1. 3C-gallium phosphide, native P interstitial, total magnetization (μB): 1 for q = 0, 0 for q = -1: HISS (remark: such values missed their lab check) relaxation energy in charge state 0, from the equilibrium geometry of charge state -1 0.36 eV, dimensionless Huang–Rhys coupling constant S for the defect relaxing in charge state 0 from its charge -1 geometry 26, 1D effective phonon energy ħΩ, charge 0, 0/-1 CCD 13 meV, relaxation energy in charge state -1, from the equilibrium geometry of charge state 0 0.36 eV, dimensionless Huang–Rhys coupling constant S for the defect relaxing in charge state -1 from its charge 0 geometry 19, 1D effective phonon energy ħΩ, charge -1, 0/-1 CCD 18 meV
2. (110) surface of ZnF2, ligand transfer F* + BBr3 → Br* + BFBr2, which hands Br to a top Zn atom (originally bonded to 5 F), 1.65 nm² supercell: HSE06-D3(BJ)//r2SCAN+rVV10 (remark: r2SCAN+rVV10 missed its lab check on barriers; a higher saddle may lie on the way; a lower path may exist; a more strongly bound state lies off this path; the product has a lower form) overall activation barrier including product desorption (maximum energy increase from any state to a subsequent one) 0.89 eV
3. amorphous In-Ga-Zn oxide (In:Ga:Zn = 1:1:4), O atom (bonded to 2 In and 2 Zn; 3.44 Å from the defect) at an O vacancy holding one H (charge -1; as H on metal; the missing O was bonded to 1 In and 2 Zn; nearest metals Zn at 1.6 Å, Zn at 1.8 Å, In at 1.8 Å, Zn at 2.8 Å and In at 2.9 Å): r²SCAN (remark: not checked against measurements; a learned potential made the glass; metals trap two of the electrons, and in HSE06 such forms are almost never as stable as charge +1; without the cell's charged background, about 0.2 eV higher per unit of positive charge; with the core hole its sign may differ) initial-state O 1s core-level binding energy shift relative to the O average in the defect-free film -0.37 eV, change in the atom's initial-state O 1s binding energy on introducing the defect -0.03 eV
4. alpha-gallium nitride, complex formed by a P atom occupying a N lattice site and a Li atom occupying a Ga lattice site, charge -1, spin 1/2, about C3v symmetry, nucleus: N with 3 Ga at 1.89 to 1.90 Å and 1 Li at 1.96 Å, 3.1 Å from the atom with the most spin, mean of 3 alike: r2SCAN on HSE06 geometries e²Qq/h (¹⁴N) -1.78 MHz, net spin within the atom's Voronoi cell 0.096 electrons
5. Rh in place of one Si atom 4.4 Å below the Co/Si-terminated CoSi(100) surface: rev-vdW-DF2 (remark: this method missed its lab check on pure metals; the clean slab may be magnetic) ΔE_sub (Rh from Rh(s), Si to Si(s)) 2.16 eV
6. a-In–Ga–Zn–O with cation ratio In:Ga:Zn = 2:1:3, random atom, defect-free: HSE06 ΔSCF on r2SCAN geometries (remark: not checked against measurements; a learned potential made the glass) mean O 1s binding energy of 56 sites minus that of all O atoms in the defect-free film 0.02 eV, shift in O 1s core-electron binding energy (ΔCEBE) from the O average of the film without defects, minimum of 56 sites -1.18 eV, O 1s core-level shift (CLS) from the mean O 1s BE of the defect-free film, maximum across 56 sites 0.86 eV, O 1s XPS BE shift variability between sites (1 SD, n = 56) 0.42 eV, relative O 1s binding energy (O mean in the defect-free film set to zero), mean across the 3 sites with 1 Ga + 2 Zn coordination -0.08 eV, relative O 1s binding energy (O mean in the defect-free film set to zero), mean across the 3 sites with 1 Ga + 3 Zn coordination 0.39 eV
7. a free-standing (011) film of 8 cation layers cut from polar orthorhombic (Pca21) ZrO2, polar axis c, 1×2 cell, with 3 × (OH⁻ added on the positive face and H⁺ added on the negative face) per 76 Å² cell: r2SCAN+rVV10 (remark: not checked against measurements; includes the effect of the field from its faces' net charge; the bare film is only metastable; it may have no barrier to the lower form; only metastable) reaction energy relative to the bare film per pair of charges added to the surfaces, with uptake of H2O (negative if favorable) -2.591 eV
8. pristine (110) surface of rutile TiO2, ordered monolayer of the thiol C11H22S (R-SH → RS* + H*, R = undec-10-enyl, H* on a surface anion), surface density 2.61 molecules per nm², 1 in each cell: rev-vdW-DF2 (remark: sensitive to the slab's thickness; protons moved, so the layer isn't quite the equation's product) n(gauche) for the tail bonds 0 per cell, mean number of surface anchoring bonds 1 per molecule, distance from the adsorbed molecule's S to the surface Ti it is bonded to 2.69 angstrom
9. diniobium nitride (P-31m, trigonal), Mn atom occupying a N lattice site, lowest-energy inequivalent site: PBEsol on r2SCAN geometries (remark: not checked against measurements) solution energy of Mn relative to bulk Mn and N2 6.59 eV
10. amorphous In-Ga-Zn oxide (In:Ga:Zn = 1:2:1), Ga atom (bonded to 4 O; 3.85 Å from the defect) at interstitial H (charge -1; as a hydroxyl; nearest metals In at 2.5 Å, Zn at 2.6 Å, In at 2.7 Å, In at 2.7 Å and Zn at 2.8 Å): r²SCAN (remark: such values missed their lab check; a learned potential made the glass; it may ionize in a larger cell; metals trap two of the electrons, and in HSE06 such forms are almost never as stable as charge +1; includes a lasting rearrangement of the glass) gallium-71 quadrupolar coupling C_Q 22.4 MHz, asymmetry η_Q of the quadrupole coupling tensor 0.81
11. InGaZnO4 (P2/m), N on O's site next to a vacancy of In, Ga and Zn ordered in rows, charge +1, C1 symmetry, local vibrational mode: the 2nd highest of 3 found about its light atoms, an asymmetric O-N-O stretch: r²SCAN (remark: its lab check passed, but had no case like this; the defect has a further local mode, which wasn't calculated) harmonic ¹⁴N → ¹⁵N isotope shift for the defect N atom -14.7 cm-1
12. amorphous In-Ga oxide (In:Ga = 3:1), O atom (bonded to 3 In; 3.72 Å from the defect) at interstitial H (charge -1; as H on metal; nearest metals In at 1.9 Å, In at 2.0 Å, Ga at 2.7 Å, In at 3.2 Å and In at 3.2 Å): r²SCAN (remark: such values missed their lab check; a learned potential made the glass; usually not the lowest form at this charge; includes a lasting rearrangement of the glass) ¹⁷O quadrupolar coupling constant C_Q 4.32 MHz, asymmetry η_Q of the quadrupole coupling tensor 0.70